Crystal; Symmetry; System; Functional; Remark; Result
monoclinic HfO2; P2_1/c; S–Sr complex (S_O–Sr_Hf), energetically preferred configuration in each charge state; HSE06; not checked against measurements; "relaxation volume in charge state 0 14.6 Å3; dE_f/dε for biaxial strain in the (001) plane, tension positive, q = 0 -400 meV/%; dE_f/dε (uniaxial stress ∥ [100], tensile ε > 0, q = 0) -122 meV/%"
2H-WS2; -; W vacancy (V_W), total magnetic moment 1 μB for q = -1 and 2 μB for q = -2; DD-r2SCAN; "the spin is unsure; an unsure charge correction"; "generalised configuration coordinate offset ΔQ between the -1 and -2 charge states 1.15 amu^½ Å; largest atomic displacement between the -1 and -2 charge states 0.04 Å"